Simulation summary

LAK on r²SCAN geometries gives an O vacancy (charge +1; the missing O was bonded to 2 In and 1 Zn; nearest metals Zn at 1.9 Å, In at 2.2 Å, In at 2.5 Å, Zn at 2.8 Å and Zn at 3.1 Å) in amorphous InGaZnO4 (cooled at 270 K/ps) (remark: not checked against measurements; a learned potential made the glass; this form is never the stable one in HSE06) a standard deviation of the complete electron paramagnetic resonance line shape from hyperfine coupling to indium, gallium and hydrogen nuclei of 302.8 mT, a square root of the second central moment of the full EPR spectrum due to In, Ga and H hyperfine interactions without the nucleus contributing most of 5.4 mT and a spin delocalization (participation ratio, fraction of the ~170-atom cell) of 0.048.
LAK on r²SCAN geometries predicts that an O vacancy holding one H (charge 0; as H on metal; the missing O was bonded to 1 In and 3 Ga; nearest metals Ga at 1.9 Å, Ga at 2.1 Å, In at 2.3 Å, Ga at 2.3 Å and In at 3.5 Å) in amorphous In-Ga oxide (In:Ga = 1:5) (remark: not checked against measurements; a learned potential made the glass; it may ionize in a larger cell; this form is never the stable one in HSE06) has a standard deviation of the complete electron paramagnetic resonance line shape from hyperfine coupling to indium, gallium and hydrogen nuclei of 135.6 mT, a square root of the second central moment of the full EPR spectrum due to In, Ga and H hyperfine interactions without the nucleus contributing most of 10.6 mT and a spin delocalization (participation ratio, fraction of the ~180-atom cell) of 0.026.
HSE06 on r²SCAN geometries gives an O vacancy holding one H (charge 0; as H on metal; the missing O was bonded to 3 Ga; nearest metals Ga at 1.6 Å, Ga at 1.8 Å, Ga at 2.3 Å, Ga at 3.4 Å and Ga at 3.5 Å) in non-crystalline Ga-Zn oxide of metal composition Ga:Zn = 5:1 (remark: not checked against measurements; a learned potential made the glass; this form is never the stable one in HSE06) a standard deviation of the complete electron paramagnetic resonance line shape from hyperfine coupling to indium, gallium and hydrogen nuclei of 162.6 mT, a square root of the second central moment of the full EPR spectrum due to In, Ga and H hyperfine interactions without the nucleus contributing most of 9.1 mT and a spin delocalization (participation ratio, fraction of the ~170-atom cell) of 0.019.
HSE06 on r²SCAN geometries predicts that an O vacancy holding one H (charge 0; as H on metal; the missing O was bonded to 1 In, 1 Ga and 1 Zn; nearest metals Zn at 1.9 Å, Ga at 1.9 Å, In at 2.2 Å, Ga at 3.3 Å and Ga at 3.8 Å) in a-InGaZnO (In:Ga:Zn = 3:2:1) (remark: not checked against measurements; a learned potential made the glass; this form is never the stable one in HSE06) has a standard deviation of the complete electron paramagnetic resonance line shape from hyperfine coupling to indium, gallium and hydrogen nuclei of 303.8 mT, a square root of the second central moment of the full EPR spectrum due to In, Ga and H hyperfine interactions without the nucleus contributing most of 195.3 mT and a spin delocalization (participation ratio, fraction of the ~170-atom cell) of 0.047.